Calculated properties

RhNi$_4$ (110) in I4/mmm, 7.2 Å slab
functional: GGA-PBEsol
calculated band gap: 0.00 eV

CuF3 in Im-3
functional: r2SCAN+D3(BJ)
density of states within about 0.4 eV of the Fermi level: 0.364 states/eV per atom

Ni$_2$CuAl$_2$ (11$\bar{2}$0) in R3m, 8.0 Å slab
functional: HSE03
work function: 4.33 eV

SrHgSn in Cmc21, Zr substituting for Sr, 1 in 8
functional: r2SCAN meta-GGA
lattice constant a: 4.959 Å
lattice constant b: 8.525 Å
lattice constant c: 8.107 Å
mean distance from the doped site to its 14 nearest neighbours: 3.515 Å
change in volume per atom: -2.621 %

GdCuGa$_3$ (100) in I4mm, 8.2 Å slab
functional: GGA-PBEsol
mean distance to the nearest neighbour: 2.543 Å
distance between the film's outermost nuclei: 6.450 Å
shortest distance between two atoms: 2.331 Å

FeIr$_4$Al$_3$ in P4/mmm, neutral Fe-on-Al antisite ($\mathrm{Fe_{Al}}$) (site 3 of 3), supercell of 32 atoms
functional: r2SCAN meta-GGA
mean outward shift of the defect site's first shell of neighbours: 0.007 Å
largest shift of a host atom: 0.007 Å

LaRu$_2$B$_2$, (010) thin film, thickness ~9 Å, Y replacing the outermost La atoms
functional: HSE06 hybrid DFT
work function: 4.15 eV

Sb$_2$AsS$_2$ in C2/m, Sb-site Mo ($\mathrm{Mo_{Sb}}$) (3-fold site), 1 of 12 replaced
functional: rVV10
spin polarisation near the Fermi level: 33.91 %
net spin moment of the cell: 2.987 μB
largest spin moment on one atom: 1.873 μB